Within r2SCAN meta-GGA, SmPdIn (P-62m) (remark: 4f moments left out) is found to have a net magnetization of 0.00 Bohr magnetons per atom. Within DFT (PBE), Ba2Lu4Rh11 (P-3m1) is found to have a net magnetization of 0.00 Bohr magnetons per atom. Within r2SCAN meta-GGA, La2GdAcO6 (P21) (remark: the magnetic order is undecided) is found to have a net magnetization of 0.70 Bohr magnetons per atom. Within r²SCAN+rVV10, CaAl2O(BO3)2 (R32) is found to have a net magnetization of 0.00 Bohr magnetons per atom. Ba2YInSe5 (Cmc21) was studied in r²SCAN+rVV10, where its net magnetization equals 0.00 Bohr magnetons per atom. Within r²SCAN+rVV10, Na5CaDy3Cl16 (P2) (remark: 4f moments left out) is found to have a net magnetization of 0.00 Bohr magnetons per atom. Within r2SCAN meta-GGA, LiSiBO4 (C2221) is found to have a net magnetization of 0.00 Bohr magnetons per atom. Within r2SCAN meta-GGA, inverse spinel Mg2SnO4 (Imma) is found to have a net magnetization of 0.00 Bohr magnetons per atom.